Computed values

r2SCAN meta-GGA gives an In atom (with a share of the trapped electrons; neighbours O at 2.12, 2.20, 2.26, 2.28 and 2.32 Å; nearest metal Ga at 2.93 Å; 3.22 Å from the defect) at interstitial H (charge -1; as a hydroxyl; nearest metals Zn at 2.3 Å, In at 2.5 Å, In at 2.8 Å, Zn at 2.8 Å and Ga at 3.1 Å) in amorphous In-Ga-Zn-O (In:Ga:Zn = 1:1:2) (remark: not checked against measurements; a learned potential made the glass; it may ionize in a larger cell; metals trap two of the electrons, and in HSE06 such forms are almost never as stable as charge +1; includes a lasting rearrangement of the glass; without the cell's charged background, about 0.2 eV higher per unit of positive charge; with the core hole its sign may differ) an In 1s binding energy shift without final-state effects, relative to the In average in the defect-free film of 0.00 eV and a defect-induced initial-state shift in the In 1s binding energy of the same atom of 0.01 eV.
RPBE + Boltzmann transport gives MgCu4In (space group F-43m) (remark: the same calculation in r2SCAN missed its lab check) an intrinsic (phonon-limited) resistivity ρ at 295 K of 9.87 μΩ-cm, an intrinsic (phonon-limited) resistivity ρ at 373 K of 12.6 μΩ-cm and an intrinsic (phonon-limited) resistivity ρ at 673 K of 22.8 μΩ-cm.
ωB97X-D3(BJ) gives gaseous V(iPr)Cl3⁻ (triplet, anion of: trichloro(isopropyl)vanadium) a ZPE of 2.610 eV.
HSE06 ΔSCF on r2SCAN geometries predicts that the Ge_Si-C_Si associate in β-Si3N4 (charge -2, atom: Ge with 4 N at 1.82 to 1.88 Å, part of the defect) (remark: such values missed their lab check) has a Ge 2p XPS chemical shift vs. Ge on the Si site (q = 0) of -1.08 eV.
HSE06 hybrid DFT predicts that Hf2PdSb3 (space group P-4m2) (r2SCAN structure) has an average Fermi velocity of 7.38 ×10⁵ m/s.
HSE06 on r2SCAN+rVV10 geometries predicts that monolayer MoSSe (Se-Mo-S from bottom to top) on monolayer WSe2 with AbA CbC stacking (registry given bottom first, anions in caps, strained to a shared lattice constant a) (remark: not checked against measurements) has a calculated electronic band gap of 1.64 eV.
LAK on r2SCAN geometries gives the O atom (of those within 4 Å) whose 1s level changes most at an O vacancy (charge +2) in amorphous In-Ga-Zn oxide (In:Ga:Zn = 1:4:1) (remark: such values missed their lab check; a learned potential made the glass; some sites include a lasting rearrangement of the glass) an average magnitude of C_Q = e²qQ/h for ¹⁷O across 8 sites of 4.37 MHz, a minimum magnitude of the ¹⁷O quadrupolar coupling constant C_Q over 8 sites of 3.19 MHz, a greatest magnitude of C_Q = e²qQ/h for ¹⁷O among 8 sites of 6.32 MHz and a standard deviation (1σ) of the magnitude of the ¹⁷O quadrupolar coupling constant C_Q over 8 sites of 1.10 MHz.
r2SCAN meta-GGA gives In at the Σ13 (320)[001] symmetric tilt grain boundary in fcc Cu (substituting on the most open Cu site, one solute atom per 0.69 nm²) (remark: this method missed its lab check) a dopant or impurity segregation energy, bulk Cu substitutional site as zero (negative if trapped) of -0.96 eV.
ωB97X-D3(BJ) gives the gas-phase proton-transfer reaction HfF4 + HCOOH → Hf(HCOO)F3 + HF a new Hf–O bond length in the first product of 2.18 Å, a Hf–O Mayer bond order in the first product (new bond) of 1.04, a Hirshfeld charge of Hf in the first product of 0.96 e, a distance between the newly bonded H and F atoms in the second product of 0.93 Å and a H-F Mayer BO (bond formed, product 2) of 0.97.
r2SCAN+rVV10 gives bis(tert-butylimido)bis(dimethylamido)molybdenum adsorbed on a full inhibitor layer of 3-hexyne (bound by hexyne → C6H9* + ½ H2; 3.3 per nm²) on clean (110) surface of molybdenum (surface cell area 1.54 nm²) a minimum Mo(molecule)–H(inhibitor) distance of 3.20 Å, a precursor Mo height relative to the top of the undisturbed layer (highest heavy atom) of 4.0 Å and a net QTAIM (Bader) charge of the adsorbed species of 0.01 e.
r2SCAN + Boltzmann transport with a constant mean free path gives SrPtSn (space group Pnma) (r2SCAN structure, axes b < a < c) (remark: this method missed its lab check; the mean Hall coefficient's sign depends on the scattering that is assumed; the bands' parts of the mean Hall coefficient nearly cancel, so unequal scattering could change even its sign) a low-field Hall coefficient R_0 for H ∥ a at T = 295 K of 2.14 ×10⁻¹⁰ m³/C, a normal Hall coefficient at 295 K (low field along b, negative for n-type conduction) of -1.89 ×10⁻¹⁰ m³/C, a low-field ordinary Hall coefficient R_H at 295 K for B ∥ c of -0.607 ×10⁻¹⁰ m³/C and an orientationally averaged weak-field ordinary Hall coefficient at 295 K of -0.118 ×10⁻¹⁰ m³/C.
r2SCAN+rVV10 gives one C atom on defective freestanding ML h-BN (single V_B) (at its landing site) a maximum guest harmonic frequency in the rigid-sheet approximation of 1106 cm⁻¹, a guest harmonic frequency ω (mode 2 in descending order, sheet held rigid) of 1105 cm⁻¹ and a harmonic wavenumber ν̃ of the 3rd highest guest mode (rigid sheet) of 409 cm⁻¹.